{"formula": "MgAg2F12", "sg": "P-4m2", "xc": "r2SCAN+D3(BJ)", "mean atomic volume [Å3/atom]": 14}
{"formula": "Ga2Al3BAs6", "sg": "Cm", "xc": "r²SCAN", "mean atomic volume [Å3/atom]": 21}
{"formula": "ordered Mg0.5Cd0.5S", "sg": "P3m1", "case": "-1% equibiaxial strain in (10-10)", "xc": "LDA", "mean atomic volume [Å3/atom]": 23}
{"formula": "CFN", "sg": "Pmmn", "xc": "rVV10", "remark": "doubtful", "mean atomic volume [Å3/atom]": 17}
{"formula": "Co2Sn3", "sg": "P-4c2", "case": "-2% equibiaxial strain in (001)", "xc": "MACE-MPA-0 (machine-learned potential)", "mean atomic volume [Å3/atom]": 18}
{"formula": "SrMgAg2Au3", "sg": "C2", "xc": "HSE", "mean atomic volume [Å3/atom]": 21}
{"formula": "C16H10ZnN4O2", "sg": "P-1", "case": "-2.4% uniaxial deformation along [100]", "xc": "r2SCAN+D3(BJ)", "remark": "doubtful: the cell isn't fully relaxed", "mean atomic volume [Å3/atom]": 10}
{"formula": "ordered Cs1.5K0.5AgSb", "sg": "Pm", "xc": "LDA", "mean atomic volume [Å3/atom]": 36}
{"formula": "FeCoPt2", "sg": "P4/mmm", "xc": "GGA-PBEsol", "mean atomic volume [Å3/atom]": 13}
{"formula": "Ca2ScFe3O8", "sg": "Cm", "xc": "HSE", "mean atomic volume [Å3/atom]": 11}
{"formula": "Ga5Al2P3Sb4", "sg": "R3m", "xc": "MACE-MPA-0 (machine-learned potential)", "mean atomic volume [Å3/atom]": 26}
{"formula": "Ag12Ga3Au", "sg": "Fmm2", "xc": "GGA-PBEsol", "mean atomic volume [Å3/atom]": 16}